GGA-PBEsol predicts that LuScAu₂O₆ in P2/m, no. 10 has an elastic Debye temperature of 324.0 K. PET-OMAD-S (machine-learned potential) gives RhPt in Pmmn a formation energy of 0.0 eV/atom. r2SCAN+D3(BJ) predicts that C2BiO3 in C2/m (-0.8% biaxial strain in the (100) plane) has an energy relative to the unstrained cell of 0.797 meV/atom and a mean in-plane stress, positive in tension of -1.179 GPa. r2SCAN meta-GGA gives Nb4Au3 in P6/mmm (on the lattice of Nb4Cu3) a lowest optical phonon at the zone centre (negative if imaginary) of 43.54 cm⁻¹.